Computed values

With DFT (r2SCAN), we obtain for AgGa5S8 [P-42m, no. 111] (at 600 K) a frequency at which the normalised accumulated lattice thermal conductivity reaches 50% of 62 1/cm and a frequency at which the normalised accumulated lattice thermal conductivity reaches 90% of 120 1/cm.
With r2SCAN with spin–orbit coupling, we obtain for n-type conduction in Ag2SnSe3 [Imm2, no. 44] (remark: The undoped crystal's own electrons and holes change the coefficient by 10 μV/K or more up to 10¹⁹ per cm³ at 300 K, up to 10²⁰ at 600 K and up to 10²⁰ at 900 K, and the second set's often at heavier doping and lower temperature too. Those values hang on the overlap, and on giving electrons and holes the same relaxation time. r2SCAN can close a real gap) a thermoelectric power at 300 K and a carrier density of 1e+18 cm⁻³ of -2 μV K⁻¹, a thermoelectric power at 300 K and a carrier density of 1e+19 cm⁻³ of -29 μV K⁻¹, a thermoelectric power at 300 K and a carrier density of 1e+20 cm⁻³ of -69 μV K⁻¹ and a thermoelectric power at 300 K and a carrier density of 1e+21 cm⁻³ of -25 μV K⁻¹.
Calculations on ordered AgAlTe0.5Se1.5 [C2, no. 5] with r2SCAN with spin–orbit coupling yield an undoped electrical conductivity over relaxation time along the best-conducting direction at 900 K of 0.00024 ×10¹⁸ per Ω m s, a σ2/τ (undoped, 900 K) of 0.00022 ×10¹⁸ per Ω m s and a relaxation-time-normalized conductivity at 900 K (undoped, third-highest principal value) of 0.00022 ×10¹⁸ per Ω m s.
Calculations on Gd2MoO6 [C2/c] (at 600 K) with DFT (r2SCAN) yield a κL of 1.7 W m⁻¹ K⁻¹, an isotopically pure κph of 1.7 W m⁻¹ K⁻¹, a lattice thermal conductivity at a crystallite size of 100 nm of 1.5 W m⁻¹ K⁻¹, a phonon thermal diffusivity Dph of 0.58 mm²/s, a CV/V of 2.90 MJ/(m³ K) and a heat-capacity-weighted phonon–phonon linewidth in per cent of frequency of 5.3.